Simulation summary

the reaction HCOOH* → HCOO* + H* on Mo(110) precovered with 5.3 I per nm², 1.12 nm² cell / harmonic transition-state theory on rev-vdW-DF2 (remark: this method missed its lab check on clean surfaces' barriers; the layer rearranges into a higher form than its reference, and a lower one may exist) / log10 k$_{fwd}$ (s⁻¹) at 200 °C 12.2 / log10 k$_{fwd}$ (s⁻¹) at 300 °C 12.6 / log10 k$_{fwd}$ (s⁻¹) at 400 °C 12.8 / log10 of the reverse rate constant in s⁻¹ at 300 °C, per site at unit coverages 1.6
a-InGaZnO (In:Ga:Zn = 2:3:1), O atom (bonded to 2 In and 1 Ga; 3.35 Å from the defect) at an O vacancy (charge +2; the missing O was bonded to 1 In and 2 Ga; nearest metals Ga at 1.9 Å, Ga at 2.3 Å, In at 2.5 Å, In at 3.0 Å and Ga at 3.2 Å) / HSE06 on r²SCAN geometries (remark: such values missed their lab check; a learned potential made the glass) / oxygen-17 quadrupolar coupling C_Q 4.32 MHz
Mo at the Ir(111)/TaN(0001) coincidence interface with Ta-terminated WC-type TaN, interfacial solute density of one atom per 1.02 nm², 16:13 surface cells in coincidence at 13.9°, TaN side strained by 2.7% and 2.7% / r2SCAN (remark: this method missed its lab check; an idealized interface, with no sites tried inside the TaN; the host has moments that may be an artifact; the conductor would break within itself first) / Δ(2γ_int) per solute atom in the Rice-Wang model, solute on the Ir fracture surface (negative = embrittling) -0.38 eV / change in the Griffith work of interfacial separation due to the solute (solute on the Ir fracture surface) -0.06 J/m²
RuAl (Pm-3m), Mn-Mn pair (Mn on Al's site), CsCl type structure, 108-site supercell, 5.18 Å apart, on lattice sites 5.17 Å apart, sharing 1 host neighbour, parallel moments / r2SCAN (remark: not checked against measurements) / E(antiparallel) − E(this state) 0.047 eV
diffusion of the pair of substitutional Si and a vacancy on Cu sites along the (211) twin boundary in θ-CuAl2 / r2SCAN (remark: not checked against measurements) / segregation energy referenced to the identical defect in bulk CuAl$_{2}$ (negative values favor segregation) -0.53 eV
Si0.5Ge0.5(100)-(2×1), with one H on each dimer atom, Al atom (in C4H10AlO; bonded to O and C, and to Si of the surface) of the adsorbed product of the step Si-H* + AlMe2(OiPr) → Si-AlMe(OiPr)* + CH4, coverage 0.82 per nm² / HSE06 ΔSCF on r²SCAN+rVV10 geometries (remark: its lab check passed, but had no case like this; one random arrangement of the alloy; its calibration, in a metal, may not carry over; the product may have lower forms) / BE(Al 2p3/2) relative to E$_{vac}$ of the surface prior to adsorption (single-line experimental calibration) 78.11 eV
an As dangling bond (backed by two Ga and one As) near the interface of Al2O3 on As-terminated GaAs(001), 1.6 Å into the GaAs from interface 2, the lower As-terminated (001) face of GaAs against Al2O3, total charge +1, reaction: As-H + H on an anion → bare As + H2 / HISS + transition-state theory with a kT/h prefactor (remark: one path at one site in one model; the bonds that change differ from those named; an end point may not be fully relaxed; more than one step, with one saddle converged; not checked against measurements) / log10(k$_{f}$/s⁻¹) with zero-point energy correction at 125 °C 2.2 / log10(k$_{f}$/s⁻¹) with zero-point energy correction at 400 °C 6.8
c-diindium trioxide, $\mathrm{N_{i}}$, spin-polarized, total moment 1 μB at charge state +4 and 0 μB at charge state +3, not the lowest-energy structure but a metastable one at charge state +3 / DD-r²SCAN (remark: the same atoms are lower as another defect; such values missed their lab check) / classical (Franck-Condon) emission energy for radiative electron capture at charge +4 0.74 eV
In-Zn-O in the amorphous phase (In:Zn at. ratio 1:5), In atom (bonded to 5 O; 3.85 Å from the defect) at an O vacancy holding one H (charge -1; as H on metal; the missing O was bonded to 1 In and 3 Zn; nearest metals Zn at 1.9 Å, Zn at 2.0 Å, Zn at 2.1 Å, In at 2.6 Å and Zn at 3.1 Å) / r2SCAN (remark: not checked against measurements; a learned potential made the glass; metals trap two of the electrons, and in HSE06 such forms are almost never as stable as charge +1; without the cell's charged background, about 0.2 eV higher per unit of positive charge; with the core hole its sign may differ) / initial-state indium 1s core-electron binding energy minus its mean value in the film without defects 0.31 eV / change in the atom's initial-state In 1s binding energy on introducing the defect -0.19 eV
4H-SiC(000-1), with one H on each top C atom, after replacing 12.2 H per nm² by Cl, removal of one surface atom as SiCl(g), 0.98 nm² cell / r²SCAN+rVV10 (remark: not checked against measurements; a rebuilt layer, which a real surface needn't reach; an upper bound; on the hexagonally stacked one of this polytype's two terraces) / E$_{removal}$ (easiest site found, any ligands from the surface) 6.46 eV
argutite (germanium(IV) oxide), migration of the Pd interstitial, path: the lowest for long-range travel along one line, charge +2 / r2SCAN (remark: not checked against measurements) / E$_{mig}$ 0.91 eV / migration volume ΔV$_{m}$ = ∂E$_{m}$/∂P 0.3 Å^3 / rate of change of the diffusion barrier with equibiaxial tensile strain in the (001) plane -41 meV/% / dE_m/dε (uniaxial stress ∥ [100], tensile ε > 0) -11 meV/%
Ga$_{2}$O$_{3}$ (gallium sesquioxide) (#12), cleavage fracture on (010) planes, β-gallia-type structure, axes b < c < a, β = 104°, a cut that shares one atomic plane's atoms between the two sides, with Ga and O outermost on both sides / r2SCAN (remark: not checked against measurements; a lower structure may be missing; may depend on the slab's thickness; the clean faces are a reconstruction, which may need heat to form) / relaxed cleavage energy (sum over both faces, 1×1 cell) 3.16 J/m²
reaction CoCp(CO)2* → Co(cyclo[CCHCHCHCH])(CO)2* + H* on Si-terminated CoSi2(111) precovered with 6.1 Co per nm², supercell area of 1.49 nm² / harmonic transition-state theory on r²SCAN+rVV10//rev-vdW-DF2 (remark: the same calculation in rev-vdW-DF2 missed its lab check on clean surfaces' barriers; may include the slab's own magnetism; may be too fast, as any rise to the separated fragments isn't counted) / log10 of the reactive sticking probability at 300 °C 0.0
ClF$_{3}$(ads) on freestanding ML-WSe$_{2}$, molecularly adsorbed at 0.66 per nm² / rev-vdW-DF2//r²SCAN+rVV10 (remark: not checked against measurements) / adsorption energy, defined as E(adsorbate/surface) − E(surface) − E(free adsorbate) -0.48 eV
clean NiSi(010) (Pnma setting, b the shortest axis), C atom (bonded to 2 H, C and Zn, and to Ni of the surface) of intact adsorbed ZnEt2, 0.44 nm⁻² coverage / PBEsol ΔSCF on r²SCAN+rVV10 geometries (remark: not checked against measurements; the thin slab distorts; the surface is metastable, as it has a lower form; at best metastable, as a reacted form is lower) / core-level C 1s binding-energy shift (relative to C bonded to 2 H, C and Zn in gaseous ZnEt2, after adding the adsorbate-free surface's work function) -1.23 eV
pyridine adsorbed on bare β-Si3N4(10-10), molecularly adsorbed at 0.76 per nm² / r²SCAN+rVV10 (remark: not checked against measurements; the gap nearly closes, so it's sensitive to the cell and method; a bond of the surface opens) / adsorption energy, defined as E(adsorbate/surface) − E(surface) − E(free adsorbate) -2.73 eV
gas-phase ligand exchange between TiF$_{4}$ and SiCl(CH$_{3}$)$_{3}$ to form TiClF$_{3}$ and SiF(CH$_{3}$)$_{3}$ / ωB97M-V//ωB97X-D3(BJ) / transmission coefficient κ (Eckart tunneling, highest TS, 100 °C) 1 / transmission coefficient κ (Eckart tunneling, highest TS, 200 °C) 1 / transmission coefficient κ (Eckart tunneling, highest TS, 300 °C) 1 / transmission coefficient κ (Eckart tunneling, highest TS, 400 °C) 1
AlN (aluminium nitride), ($\mathrm{B_{Al}}$ + $\mathrm{Be_{Al}}$) complex, charge 0, spin 1/2, about C1 symmetry, nucleus: B with 4 N at 1.60 to 1.67 Å, part of the defect, 1.6 Å from the atom with the most spin / HSE06 / ¹¹B nuclear quadrupole coupling eQV_zz/h 0.31 MHz / EFG asymmetry (V$_{xx}$ − V$_{yy}$)/V$_{zz}$ 0.50 / net spin within the atom's Voronoi cell -0.012 electrons / s-projected spin magnetization within the atom's PAW sphere -0.005 electrons / net p-electron spin within the atom's projector augmented-wave sphere -0.015 electrons
the gas-phase reaction Si(CH3)3(OCH3) + SiCl(OSiH3)3 → SiCl(CH3)3 + Si(OCH3)(OSiH3)3, second reactant: a molecular model of a chloride; surface modeled: silica / transition-state theory with Eckart tunneling on PBE0-D3(BJ)//ωB97X-D3(BJ) (remark: not checked against measurements; part of the path wasn't followed, so the barrier may be higher; a lower saddle may exist) / log₁₀ of the rate coefficient in cm³ molecule⁻¹ s⁻¹ at 100 °C in the high-pressure limit -31.6 / log₁₀ of the rate coefficient in cm³ molecule⁻¹ s⁻¹ at 200 °C in the high-pressure limit -28.5 / log₁₀ of the rate coefficient in cm³ molecule⁻¹ s⁻¹ at 300 °C in the high-pressure limit -26.4 / log₁₀ of the rate coefficient in cm³ molecule⁻¹ s⁻¹ at 400 °C in the high-pressure limit -24.9
rutile-phase TiO$_{2}$ containing 1 W in place of Ti and 2 N in place of O per 16 formula units, lowest-energy ordering among those sampled, stress-free, SG Fmm2, parent rutile axes labelled so that a ≤ b / LDA (remark: not checked against measurements; undoped rutile TiO2 comes out much too soft; includes local shifts around the defects) / mean polar displacement Δ_Ti along a 0.000 Å / avg. Ti polar shift ∥ b 0.000 Å / site-averaged Ti polar displacement δ$_{c}$ 0.039 Å
monoclinic zirconium(IV) oxide, ($\mathrm{Ti_{Zr}}$ + $\mathrm{O_{i}}$) complex, energetically preferred configuration in each charge state / DD-r²SCAN (remark: not checked against measurements) / Ω$_{rel}$ at q = 0 3.9 Å^3 / rate of change of formation energy with (001) in-plane biaxial tensile strain at charge 0 155 meV/% / dE_f/dε (uniaxial stress ∥ [100], tensile ε > 0, q = 0) -38 meV/%
α-cristobalite SiO$_{2}$(101) with a single-silanol density of 4.9 nm⁻², reaction Mg-O-H* + ZrCl4 → Mg-O-ZrCl3* + HCl (next cycle's ligand exchange; following O-H* + MgCp2 → O-Mg(C5H5)* + CpH and then O-Mg(C5H5)* + H2O → O-Mg(OH)* + CpH; the grafted Mg is bonded to two O and one OH of the surface), cell area 1.63 nm² / HSE06-D3(BJ)//r²SCAN+rVV10 (remark: not checked against measurements; includes a rearrangement of the surface; other bonds change too; the reference surface relaxed to a lower form; the starting fragment isn't quite the equation's; the surface rearranged as it relaxed) / energy of adsorption of the unreacted species (exothermic taken as negative) -2.36 eV
CH$_{3}$CH$_{2}$I* → CH$_{2}$CH$_{2}$I* + H* on Ir(111) already carrying 2.9 × 10¹⁴ PF$_{3}$/cm², supercell area of 1.03 nm² / harmonic transition-state theory on rev-vdW-DF2 (remark: this method missed its lab check on clean surfaces' barriers) / log10 k$_{fwd}$ (s⁻¹) at 200 °C 1.9 / log10 k$_{fwd}$ (s⁻¹) at 300 °C 3.7 / log10 k$_{fwd}$ (s⁻¹) at 400 °C 4.9 / log10 of the reverse rate constant in s⁻¹ at 300 °C, per site at unit coverages 4.5
non-crystalline HfO$_{2}$ layer over a non-crystalline InGa$_{3}$Zn$_{2}$O$_{8}$ underlayer, In atom (bonded to 3 O at 2.08 to 2.15 Å and 1 N at 2.17 Å; bonded to the added N; 6.0 Å into the amorphous InGa3Zn2O8 from the other interface) at N on O's site with added H (charge 0; 4.9 Å into the amorphous InGa3Zn2O8 from the interface) in a stack / PBEsol ΔSCF on HSE06 geometries (remark: atoms' shifts narrowly missed their lab check; one small model of the interface; includes a wider rearrangement of the stack) / In 3d core-level shift with respect to the mean binding energy in the interior of a-InGa$_{3}$Zn$_{2}$O$_{8}$ without the defect 0.04 eV / initial-state (IS) core-level shift ΔE$_{IS}$ of In 3d, with the mean binding energy inside the defect-free amorphous InGa$_{3}$Zn$_{2}$O$_{8}$ taken as zero 0.17 eV / final-state term in ΔE$_{B}$(In 3d), taking the interior mean of the defect-free amorphous InGa$_{3}$Zn$_{2}$O$_{8}$ as zero -0.13 eV
NbB$_{2}$ (niobium diboride) (#191), vanadium at an interstitial site / RPBE on r²SCAN geometries (remark: not checked against measurements; it pushes an atom of B off its site) / solution energy of V relative to bulk V 7.77 eV
reaction SiCl$_{4}$* → SiCl$_{3}$* + Cl* on Ru/Si-terminated CsCl-type RuSi(110) precovered with 12.3 F per nm², supercell area of 0.97 nm² / optB88-vdW//rev-vdW-DF2 (remark: the same calculation in rev-vdW-DF2 missed its lab check on clean surfaces' barriers; the surface itself rearranges; the layer rearranges into a lower form than its reference; an adsorbed state may be short-lived; the layer has a lower arrangement that the search missed; counts from the reactant's rearranged layer; the top may be too high, as its layer is in a higher form than the reactant's; may include a further rebuilding of the surface; only an estimate, as no saddle converged; DFT didn't follow the whole path) / activation barrier relative to the adsorbed reactant 3.62 eV
COOH adsorbed on the Rh(211) surface with 1.7 preadsorbed Cp ligands per nm², supercell area of 1.78 nm² / optB88-vdW//rev-vdW-DF2 (remark: the same calculation in rev-vdW-DF2 missed its lab check on clean surfaces; the search may have missed a lower arrangement of the layer) / formation energy (gas-phase references: H$_{2}$O, CH$_{4}$, H$_{2}$) 0.78 eV
a bilayer of WSSe (S-W-Se from the bottom) on WSSe (Se-W-S from the bottom) sliding from AbA BcB to AbA CaC stacking, at +2% biaxial strain, sites lettered from the bottom, anions in capitals / LDA (remark: not checked against measurements) / 2D stiffness coefficient C11 of a single layer 125.3 N/m / 2D stiffness coefficient C12 of a single layer 24.4 N/m
In-Zn-O in the amorphous phase (In:Zn at. ratio 5:1), O atom (bonded to 3 In; 3.81 Å from the defect) at two interstitial H from a split H2 (charge 0; as one H on metal and a hydroxyl; the metals nearest to either H are In at 1.8 Å, Zn at 2.3 Å, Zn at 2.4 Å, In at 2.8 Å and In at 2.8 Å) / r2SCAN (remark: not checked against measurements; a learned potential made the glass; with the core hole its sign may differ) / initial-state oxygen 1s core-electron binding energy minus its mean value in the film without defects -0.48 eV / change in the atom's initial-state O 1s binding energy on introducing the defect -0.09 eV
P atom replacing Ni at the coincident-lattice interface between orthorhombic Pnma NiSi(010) and TaN(0001) of WC structure type with Ta termination, interfacial solute density of one atom per 1.42 nm², 5:19 surface cells in coincidence at 7.4°, TaN side strained by 3.5% and -3% / r2SCAN (remark: not checked against measurements; an idealized interface, with no sites tried inside the TaN) / lowest segregation energy, referenced to a substitutional site in bulk NiSi (negative values favour segregation) -2.65 eV
diamond-cubic Ge (Fd-3m), interstitial Cr, at the measured lattice, charge +1, spin 5/2, about Td symmetry, nucleus: Cr with 10 Ge at 2.57 to 2.86 Å, part of the defect and with the most spin / DD-PBE0 on HSE06 geometries (remark: not checked against measurements) / eQV_zz/h at the ⁵³Cr nucleus 0.00 MHz
alpha-aluminum(III) oxide, ($\mathrm{Y_{Al}}$ + $\mathrm{H_{i}}$) complex, charge 0, spin 1/2, about C1 symmetry, nucleus: O with 4 Al at 1.85 to 1.98 Å and 1 H at 2.06 Å, 2.06 Å from the atom with the most spin / PBEsol on HSE06 geometries (remark: this charge is never the stable one) / ¹⁷O Fermi contact term -36.2 MHz / anisotropic part b of the ¹⁷O hyperfine interaction (A∥ = a$_{iso}$ + 2b) -9.08 MHz / ¹⁷O C$_{Q}$ 2.06 MHz / net spin within the atom's Voronoi cell 0.053 electrons